Computed values

Q: What does r²SCAN give for the yttrium aluminum vanadium sulfide Y3AlVS7 (P63) (at T = 300 K)?
A: The frequency below which heat is carried in 100 nm grains (50%) is 52 cm-1 and the frequency below which heat is carried in 100 nm grains (90%) is 158 cm-1.

Q: What does r²SCAN+U give for the barium cerium oxide BaCe2O4 (Pnma) (at T = 300 K)?
A: The frequency below which heat is carried in 100 nm grains (50%) is 63 cm-1 and the frequency below which heat is carried in 100 nm grains (90%) is 150 cm-1.

Q: What does r²SCAN+U give for CaV(CO3)2 (R-3) (at 600 K)?
A: The frequency below which heat is carried in 100 nm grains (50%) is 96 cm-1 and the frequency below which heat is carried in 100 nm grains (90%) is 230 cm-1.

Task: estimate the r²SCAN result for Sr2CuCrO3S (P4/nmm) (at 300 K).
Answer: frequency below which heat is carried in 100 nm grains (50%) 111 cm-1 and frequency below which heat is carried in 100 nm grains (90%) 380 cm-1

Q: What does r²SCAN give for half-Heusler BiPtSc (at T = 600 K)?
A: The frequency below which heat is carried in 100 nm grains (50%) is 55 cm-1 and the frequency below which heat is carried in 100 nm grains (90%) is 111 cm-1.

Task: estimate the r²SCAN result for Na3VO4·3H2O (R3) (at 300 K).
Answer: frequency below which heat is carried in 100 nm grains (50%) 72 cm-1 and frequency below which heat is carried in 100 nm grains (90%) 185 cm-1

Task: estimate the r²SCAN result for B3Ba3GaO9 (R-3) (at T = 600 K).
Answer: frequency below which heat is carried in 100 nm grains (50%) 51 cm-1 and frequency below which heat is carried in 100 nm grains (90%) 152 cm-1

Task: estimate the r²SCAN result for the strontium platinum oxide SrPt2O6 (P-31m) (at T = 600 K).
Answer: frequency below which heat is carried in 100 nm grains (50%) 68 cm-1 and frequency below which heat is carried in 100 nm grains (90%) 199 cm-1

Task: estimate the r²SCAN result for the bismuth scandium iridium oxide BiSc2IrO8 (Cmmm) (at T = 300 K).
Answer: frequency below which heat is carried in 100 nm grains (50%) 104 cm-1 and frequency below which heat is carried in 100 nm grains (90%) 254 cm-1

Q: What does r²SCAN give for the magnesium chromium nitride Mg3CrN4 (Pmn21) (at T = 600 K)?
A: The frequency below which heat is carried in 100 nm grains (50%) is 130 cm-1 and the frequency below which heat is carried in 100 nm grains (90%) is 276 cm-1.

Task: estimate the r²SCAN result for AgSSe2SrY (Cmcm) (at T = 600 K).
Answer: frequency below which heat is carried in 100 nm grains (50%) 47 cm-1 and frequency below which heat is carried in 100 nm grains (90%) 143 cm-1

Task: estimate the r²SCAN result for CuNbO3F (P-1) (at 300 K).
Answer: frequency below which heat is carried in 100 nm grains (50%) 92 cm-1 and frequency below which heat is carried in 100 nm grains (90%) 319 cm-1

Q: What does r²SCAN give for BaHo2PdO5 (P4/mbm) (at 300 K)?
A: The frequency below which heat is carried in 100 nm grains (50%) is 81 cm-1 and the frequency below which heat is carried in 100 nm grains (90%) is 343 cm-1.

Task: estimate the r²SCAN result for CsGdO12P4 (P21/c) (at T = 300 K).
Answer: frequency below which heat is carried in 100 nm grains (50%) 50 cm-1 and frequency below which heat is carried in 100 nm grains (90%) 467 cm-1

Task: estimate the r²SCAN result for SrIn2N2 (P63/mmc) (at 600 K).
Answer: frequency below which heat is carried in 100 nm grains (50%) 98 cm-1 and frequency below which heat is carried in 100 nm grains (90%) 167 cm-1

Q: What does r²SCAN give for Ge2O6Zr (P-31m) (at T = 600 K)?
A: The frequency below which heat is carried in 100 nm grains (50%) is 121 cm-1 and the frequency below which heat is carried in 100 nm grains (90%) is 384 cm-1.

Q: What does r²SCAN give for melilite-type Eu2MgO7Si2 (at T = 300 K)?
A: The frequency below which heat is carried in 100 nm grains (50%) is 54 cm-1 and the frequency below which heat is carried in 100 nm grains (90%) is 377 cm-1.

Task: estimate the r²SCAN result for GeLi8O6 (P63cm) (at T = 300 K).
Answer: frequency below which heat is carried in 100 nm grains (50%) 98 cm-1 and frequency below which heat is carried in 100 nm grains (90%) 216 cm-1

Task: estimate the r²SCAN+rVV10 result for In2STe2 (Imm2) (at T = 600 K).
Answer: frequency below which heat is carried in 100 nm grains (50%) 34 cm-1 and frequency below which heat is carried in 100 nm grains (90%) 65 cm-1

Task: estimate the r²SCAN+rVV10 result for Dy2CdS4 (Fd-3m) (at 300 K).
Answer: frequency below which heat is carried in 100 nm grains (50%) 46 cm-1 and frequency below which heat is carried in 100 nm grains (90%) 120 cm-1

Task: estimate the r²SCAN+rVV10 result for La2Se3 (P21/m) (at 600 K).
Answer: frequency below which heat is carried in 100 nm grains (50%) 53 cm-1 and frequency below which heat is carried in 100 nm grains (90%) 136 cm-1

Task: estimate the r²SCAN result for the platinum gallium chromium oxide PtGaCrO6 (P42nm) (at T = 600 K).
Answer: frequency below which heat is carried in 100 nm grains (50%) 101 cm-1 and frequency below which heat is carried in 100 nm grains (90%) 212 cm-1

Q: What does r²SCAN give for the radium lead oxide Ra2PbO4 (I4/mmm) (at T = 300 K)?
A: The frequency below which heat is carried in 100 nm grains (50%) is 62 cm-1 and the frequency below which heat is carried in 100 nm grains (90%) is 261 cm-1.

Task: estimate the r²SCAN+rVV10 result for BiSbTe2S (R3m) (at 300 K).
Answer: frequency below which heat is carried in 100 nm grains (50%) 37 cm-1 and frequency below which heat is carried in 100 nm grains (90%) 124 cm-1